Compound  Symmetry  System  Theory  Remark  Result
LiNbO3-type PbZnO3  #161  neutral lead vacancy defect, 40-atom cell  optB88-vdW  -  total spin magnetic moment of the cell 3.999 μB; highest spin moment of any atom 0.504 μB
Cu2Ca3O4Cl2  #139  phosphorus atom occupying an oxygen lattice site, 25% P  DFT-PBEsol  -  density of electronic states g(E) within roughly 0.4 eV on either side of the Fermi level 0.326 states/eV per atom
Hf4TaSe10  P-1  -  HSE06+D3(BJ)  -  density of electronic states g(E) within roughly 0.4 eV on either side of the Fermi level 0.217 states/eV per atom
Ga2PdCaGe  #107  (100) slab, 8.2 Å film  DFT-PBEsol  -  surface energy per unit area 0.99 J/m2
AlFeCrHf  #216  -  PBEsol+SOC  -  magnetic moment per atom 0.75 μB per atom
Y2Pt4InAl  P-3m1  -  DFT-r2SCAN  -  unit-cell edge length a 4.430 Å; lattice parameter c 9.153 Å; density ρ 11.74 g/cm³; mean nearest-neighbour (NN) spacing 2.746 Å; closest atom–atom distance 2.661 Å
Fe5Sb4  #87  (110) slab, 6.5 Å film  DFT-PBEsol  -  density of electronic states g(E) within roughly 0.2 eV on either side of the Fermi level 0.806 states/eV per atom; spin polarization near the Fermi level -21.76 %; highest spin moment of any atom 2.168 μB
NaCs2As  #194  -  DFT-PBEsol  doubtful: it relaxed to a cell whose proportions differ from the given one's by over 8%  electron band mass 0.15 m_0